Calculated properties

amorphous Ga-Zn mixed oxide with a molar Ga-to-Zn ratio of 1:2, O atom (bonded to 2 Ga and 1 Zn; 2.62 Å from the defect) at interstitial H (charge -1; as H on metal; nearest metals Zn at 1.7 Å, Ga at 1.7 Å, Ga at 2.7 Å, Zn at 2.8 Å and Zn at 3.1 Å) | LAK on r2SCAN geometries (remark: such values missed their lab check; a learned potential made the glass; usually not the lowest form at this charge) | nuclear quadrupole coupling constant C_Q of ¹⁷O: 5.42 MHz
amorphous In-Ga mixed oxide with a molar In-to-Ga ratio of 2:1, O atom (bonded to 2 In and 1 Ga; 3.74 Å from the defect) at interstitial H (charge +1; as a hydroxyl; nearest metals In at 2.5 Å, In at 2.6 Å, In at 2.8 Å, Ga at 2.8 Å and In at 3.1 Å) | HSE06 on r2SCAN geometries (remark: such values missed their lab check; a learned potential made the glass) | nuclear quadrupole coupling constant C_Q of ¹⁷O: 5.31 MHz
a-In–Ga–Zn–O with cation ratio In:Ga:Zn = 2:1:3, O atom (neighbours Ga at 1.87 Å (which has 4 O), Zn at 1.96 Å (4 O), In at 2.12 Å (5 O), Zn at 2.20 Å (5 O); 2.83 Å from the defect) at an O vacancy holding one H (charge +1; as H on metal; the missing O was bonded to 2 In and 1 Ga; nearest metals In at 2.1 Å, In at 2.3 Å, Ga at 2.7 Å, Zn at 3.0 Å and Ga at 3.2 Å) | HSE06 on r2SCAN geometries (remark: such values missed their lab check; a learned potential made the glass; includes a lasting rearrangement of the glass) | nuclear quadrupole coupling constant C_Q of ¹⁷O: -4.23 MHz | EFG asymmetry parameter η: 0.78
Ga2O3 (amorphous), O atom (bonded to 3 Ga; 2.93 Å from the defect) at an O vacancy with one H 3.0 Å away (charge -1; as H on metal; the missing O was bonded to 3 Ga; the metals nearest to the vacant site are Ga at 1.0 Å, Ga at 1.8 Å, Ga at 2.5 Å, Ga at 3.0 Å and Ga at 3.2 Å) | r2SCAN meta-GGA (remark: such values missed their lab check; a learned potential made the glass; metals trap two of the electrons; includes a lasting rearrangement of the glass) | nuclear quadrupole coupling constant C_Q of ¹⁷O: 4.22 MHz | EFG asymmetry parameter η: 0.88
amorphous Ga-Zn mixed oxide with a molar Ga-to-Zn ratio of 1:1, O atom (bonded to 2 Ga and 1 Zn; 3.39 Å from the defect) at an O vacancy (charge +2; the missing O was bonded to 2 Ga and 1 Zn; nearest metals Ga at 2.7 Å, Ga at 3.2 Å, Ga at 3.3 Å, Zn at 3.4 Å and Ga at 3.5 Å) | r2SCAN meta-GGA (remark: such values missed their lab check; a learned potential made the glass; includes a lasting rearrangement of the glass) | nuclear quadrupole coupling constant C_Q of ¹⁷O: 5.03 MHz | EFG asymmetry parameter η: 0.81
amorphous Ga-Zn oxide (Ga:Zn = 2:1), O atom (bonded to 3 Zn; 3.77 Å from the defect) at interstitial H (charge -1; as H on metal; nearest metals Zn at 1.6 Å, Ga at 1.8 Å, Ga at 2.9 Å, Zn at 3.1 Å and Zn at 3.2 Å) | LAK on r2SCAN geometries (remark: such values missed their lab check; a learned potential made the glass; usually not the lowest form at this charge) | nuclear quadrupole coupling constant C_Q of ¹⁷O: 5.11 MHz
amorphous In-Zn mixed oxide with a molar In-to-Zn ratio of 1:2, O atom (neighbours Zn at 1.89 Å (which has 5 O), Zn at 1.98 Å (2 O), Zn at 2.01 Å (5 O), In at 2.16 Å (6 O); 3.8 Å from the defect) at an O vacancy holding one H (charge -1; as H on metal; the missing O was bonded to 5 Zn; nearest metals Zn at 1.8 Å, Zn at 1.9 Å, Zn at 2.1 Å, Zn at 2.2 Å and Zn at 2.3 Å) | LAK on r2SCAN geometries (remark: such values missed their lab check; a learned potential made the glass; it may ionize in a larger cell; metals trap two of the electrons, and in HSE06 such forms are almost never as stable as charge +1) | nuclear quadrupole coupling constant C_Q of ¹⁷O: -1.43 MHz | EFG asymmetry parameter η: 0.28
amorphous In-Ga mixed oxide with a molar In-to-Ga ratio of 1:5, O atom (bonded to 4 Ga; 2.67 Å from the defect) at interstitial H (charge +1; as a hydroxyl; nearest metals Ga at 2.3 Å, Ga at 2.6 Å, Ga at 2.8 Å, Ga at 2.8 Å and Ga at 2.8 Å) | LAK on r2SCAN geometries (remark: such values missed their lab check; a learned potential made the glass) | nuclear quadrupole coupling constant C_Q of ¹⁷O: 2.14 MHz
amorphous In-Ga oxide (In:Ga = 1:2), O atom (bonded to 1 In and 2 Ga; 2.75 Å from the defect) at an O vacancy holding one H (charge +1; as H on metal; the missing O was bonded to 3 Ga; nearest metals Ga at 1.9 Å, Ga at 2.3 Å, Ga at 2.7 Å, Ga at 2.9 Å and Ga at 2.9 Å) | r2SCAN meta-GGA (remark: such values missed their lab check; a learned potential made the glass) | nuclear quadrupole coupling constant C_Q of ¹⁷O: 5.32 MHz | EFG asymmetry parameter η: 0.41
amorphous In-Ga-Zn oxide (In:Ga:Zn = 3:1:1), O atom (bonded to 3 In and 1 Zn at 1.96 to 2.18 Å), defect-free, quenched sample 7 | r2SCAN with semicore states (remark: such values missed their lab check; a learned potential made the glass) | nuclear quadrupole coupling constant C_Q of ¹⁷O: 1.44 MHz
amorphous In-Zn oxide (In:Zn = 5:1), O atom (bonded to 4 In; 3.77 Å from the defect) at an O vacancy with one H 2.8 Å away (charge -1; as H on metal; the missing O was bonded to 2 In and 1 Zn; the metals nearest to the vacant site are In at 1.8 Å, Zn at 1.9 Å, In at 2.5 Å, Zn at 2.7 Å and In at 3.6 Å) | r2SCAN meta-GGA (remark: such values missed their lab check; a learned potential made the glass; it may ionize in a larger cell; metals trap two of the electrons, and in HSE06 such forms are almost never as stable as charge +1) | nuclear quadrupole coupling constant C_Q of ¹⁷O: 2.30 MHz | EFG asymmetry parameter η: 0.86
amorphous InGaZnO4 (cooled at 3 K/ps), O atom (bonded to 2 Ga and 1 Zn; 3.41 Å from the defect) at an O vacancy (charge +2; the missing O was bonded to 1 Ga and 2 Zn; nearest metals Zn at 2.1 Å, Ga at 2.1 Å, Zn at 2.9 Å, In at 2.9 Å and Ga at 3.1 Å) | LAK on r2SCAN geometries (remark: such values missed their lab check; a learned potential made the glass; includes a lasting rearrangement of the glass) | nuclear quadrupole coupling constant C_Q of ¹⁷O: 4.23 MHz
a-In–Ga–Zn–O with cation ratio In:Ga:Zn = 1:3:6, O atom (bonded to 2 Ga and 1 Zn; 2.89 Å from the defect) at an O vacancy holding two H (charge 0; as two H on metals; the missing O was bonded to 2 Ga and 1 Zn; nearest metals Ga at 1.8 Å, Ga at 1.9 Å, Zn at 2.5 Å, Ga at 2.6 Å and Zn at 3.2 Å) | r2SCAN meta-GGA (remark: such values missed their lab check; a learned potential made the glass) | nuclear quadrupole coupling constant C_Q of ¹⁷O: 5.13 MHz | EFG asymmetry parameter η: 0.71
a-In–Ga–Zn–O with cation ratio In:Ga:Zn = 1:2:1, O atom (bonded to 2 Ga and 2 Zn; 2.80 Å from the defect) at interstitial H (charge -1; as H on metal; nearest metals Ga at 1.6 Å, Ga at 2.7 Å, Ga at 2.9 Å, Zn at 3.2 Å and Zn at 3.4 Å) | r2SCAN meta-GGA (remark: such values missed their lab check; a learned potential made the glass; usually not the lowest form at this charge) | nuclear quadrupole coupling constant C_Q of ¹⁷O: 1.68 MHz | EFG asymmetry parameter η: 0.43
a-In–Ga–Zn–O with cation ratio In:Ga:Zn = 2:3:1, O atom (bonded to 1 In and 2 Ga at 1.88 to 2.23 Å), defect-free, melt-quenched sample 8 | LAK on r2SCAN geometries (remark: such values missed their lab check; a learned potential made the glass) | nuclear quadrupole coupling constant C_Q of ¹⁷O: 4.58 MHz
a-In–Ga–Zn–O with cation ratio In:Ga:Zn = 1:4:1, O atom (bonded to 2 In, 1 Ga and 1 Zn; to 2 In and 1 Ga without the defect; 3.30 Å from the defect) at an O vacancy holding two H (charge +2; as one H on metal and a hydroxyl; the missing O was bonded to 2 Ga and 1 Zn; nearest metals Ga at 1.9 Å, Ga at 2.2 Å, Zn at 2.6 Å, Ga at 3.0 Å and Ga at 3.6 Å) | LAK on r2SCAN geometries (remark: such values missed their lab check; a learned potential made the glass) | nuclear quadrupole coupling constant C_Q of ¹⁷O: 1.82 MHz
a-In–Ga–Zn–O with cation ratio In:Ga:Zn = 3:2:1, O atom (bonded to 1 In and 2 Ga at 1.81 to 2.09 Å), defect-free, melt-quenched sample 4 | LAK on r2SCAN geometries (remark: such values missed their lab check; a learned potential made the glass) | nuclear quadrupole coupling constant C_Q of ¹⁷O: 6.06 MHz
In2O3 (amorphous), O atom (bonded to 4 In; 2.73 Å from the defect) at an O vacancy holding one H (charge +1; as H on metal; the missing O was bonded to 4 In; nearest metals In at 1.9 Å, In at 2.2 Å, In at 2.2 Å, In at 2.7 Å and In at 3.4 Å) | HSE06 on r2SCAN geometries (remark: such values missed their lab check; a learned potential made the glass) | nuclear quadrupole coupling constant C_Q of ¹⁷O: -1.38 MHz
amorphous In-Zn mixed oxide with a molar In-to-Zn ratio of 1:5, O atom (of a hydroxyl; neighbours Zn at 1.97 Å (which has 4 O), Zn at 2.01 Å (4 O), Zn at 2.02 Å (4 O); H at 1.032 Å; 1.03 Å from the defect) at interstitial H (charge +1; as a hydroxyl; nearest metals Zn at 2.3 Å, Zn at 2.3 Å, Zn at 2.6 Å, Zn at 2.6 Å and Zn at 2.7 Å) | r2SCAN meta-GGA (remark: such values missed their lab check; a learned potential made the glass) | nuclear quadrupole coupling constant C_Q of ¹⁷O: 3.31 MHz | EFG asymmetry parameter η: 0.69
a-In–Ga–Zn–O with cation ratio In:Ga:Zn = 4:1:1, O atom (bonded to 4 In; 2.81 Å from the defect) at an O vacancy holding one H (charge -1; as H on metal; the missing O was bonded to 3 In and 1 Zn; nearest metals In at 1.9 Å, Zn at 2.2 Å, In at 2.3 Å, In at 2.5 Å and Ga at 3.2 Å) | r2SCAN meta-GGA (remark: such values missed their lab check; a learned potential made the glass; it may ionize in a larger cell; metals trap two of the electrons, and in HSE06 such forms are almost never as stable as charge +1) | nuclear quadrupole coupling constant C_Q of ¹⁷O: 3.16 MHz | EFG asymmetry parameter η: 0.54
a-In–Ga–Zn–O with cation ratio In:Ga:Zn = 5:1:6, O atom (bonded to 3 In and 1 Zn; 2.64 Å from the defect) at interstitial H (charge +1; as a hydroxyl; nearest metals In at 2.6 Å, Zn at 2.7 Å, In at 2.8 Å, In at 2.8 Å and Ga at 2.9 Å) | r2SCAN meta-GGA (remark: such values missed their lab check; a learned potential made the glass) | nuclear quadrupole coupling constant C_Q of ¹⁷O: -3.42 MHz | EFG asymmetry parameter η: 0.38
amorphous In-Zn mixed oxide with a molar In-to-Zn ratio of 1:3, O atom (bonded to 1 In and 3 Zn at 1.90 to 2.44 Å), defect-free, melt-quenched sample 7 | r2SCAN with semicore states (remark: such values missed their lab check; a learned potential made the glass) | nuclear quadrupole coupling constant C_Q of ¹⁷O: 3.30 MHz
a-In–Ga–Zn–O with cation ratio In:Ga:Zn = 1:1:2, O atom (bonded to 2 In and 2 Zn; 3.70 Å from the defect) at an O vacancy (charge +2; the missing O was bonded to 2 In and 2 Zn; nearest metals Zn at 2.3 Å, In at 2.3 Å, In at 2.3 Å, Zn at 2.8 Å and Zn at 3.2 Å) | LAK on r2SCAN geometries (remark: such values missed their lab check; a learned potential made the glass) | nuclear quadrupole coupling constant C_Q of ¹⁷O: 2.81 MHz
amorphous In-Ga mixed oxide with a molar In-to-Ga ratio of 3:1, O atom (bonded to 4 In; 3.04 Å from the defect) at an O vacancy holding one H (charge +1; as H on metal; the missing O was bonded to 4 In; nearest metals In at 1.9 Å, In at 2.3 Å, In at 2.6 Å, In at 2.8 Å and In at 3.3 Å) | LAK on r2SCAN geometries (remark: such values missed their lab check; a learned potential made the glass) | nuclear quadrupole coupling constant C_Q of ¹⁷O: 2.26 MHz
a-In–Ga–Zn–O with cation ratio In:Ga:Zn = 10:1:1, O atom (bonded to 2 In and 1 Ga at 1.81 to 2.11 Å) (the lower in coupling of 2 such), defect-free, melt-quenched sample 5 | LAK on r2SCAN geometries (remark: such values missed their lab check; a learned potential made the glass) | nuclear quadrupole coupling constant C_Q of ¹⁷O: 3.79 MHz
amorphous Ga-Zn oxide (Ga:Zn = 1:5), O atom (bonded to 1 Ga and 2 Zn; 2.62 Å from the defect) at an O vacancy holding one H (charge +1; as H on metal; the missing O was bonded to 1 Ga and 3 Zn; nearest metals Zn at 1.9 Å, Ga at 2.0 Å, Zn at 2.0 Å, Zn at 2.4 Å and Zn at 3.1 Å) | LAK on r2SCAN geometries (remark: such values missed their lab check; a learned potential made the glass) | nuclear quadrupole coupling constant C_Q of ¹⁷O: 4.85 MHz
amorphous In-Zn mixed oxide with a molar In-to-Zn ratio of 2:1, O atom (bonded to 3 In and 1 Zn at 1.93 to 2.20 Å), defect-free, melt-quenched sample 3 | LAK on r2SCAN geometries (remark: such values missed their lab check; a learned potential made the glass) | nuclear quadrupole coupling constant C_Q of ¹⁷O: -2.80 MHz
amorphous In-Ga mixed oxide with a molar In-to-Ga ratio of 1:1, O atom (bonded to 1 In and 2 Ga; 2.94 Å from the defect) at an O vacancy holding one H (charge +1; as H on metal; the missing O was bonded to 1 In and 2 Ga; nearest metals Ga at 1.9 Å, In at 2.3 Å, Ga at 2.8 Å, In at 3.5 Å and In at 3.6 Å) | HSE06 on r2SCAN geometries (remark: such values missed their lab check; a learned potential made the glass) | nuclear quadrupole coupling constant C_Q of ¹⁷O: 5.77 MHz
a-In–Ga–Zn–O with cation ratio In:Ga:Zn = 2:1:2, O atom (bonded to 1 Ga and 2 Zn; 2.73 Å from the defect) at an O vacancy with one H 2.2 Å away (charge -1; as H on metal; the missing O was bonded to 2 In and 1 Zn; the metals nearest to the vacant site are Zn at 1.7 Å, In at 2.0 Å, In at 2.4 Å, Zn at 2.9 Å and Ga at 3.5 Å) | HSE06 on r2SCAN geometries (remark: such values missed their lab check; a learned potential made the glass; metals trap two of the electrons, and in HSE06 such forms are almost never as stable as charge +1) | nuclear quadrupole coupling constant C_Q of ¹⁷O: 4.04 MHz
a-In–Ga–Zn–O with cation ratio In:Ga:Zn = 1:3:2, O atom (bonded to 2 Ga and 1 Zn at 1.82 to 1.96 Å), defect-free, melt-quenched sample 8 | LAK on r2SCAN geometries (remark: such values missed their lab check; a learned potential made the glass) | nuclear quadrupole coupling constant C_Q of ¹⁷O: 4.95 MHz
amorphous Ga-Zn oxide (Ga:Zn = 5:1), O atom (bonded to 2 Ga and 1 Zn; 2.42 Å from the defect) at an O vacancy with one H 2.4 Å away (charge -1; as H on metal; the missing O was bonded to 2 Ga and 1 Zn; the metals nearest to the vacant site are Ga at 1.5 Å, Zn at 1.7 Å, Ga at 2.1 Å, Ga at 2.6 Å and Ga at 2.9 Å) | HSE06 on r2SCAN geometries (remark: such values missed their lab check; a learned potential made the glass; metals trap two of the electrons) | nuclear quadrupole coupling constant C_Q of ¹⁷O: 5.50 MHz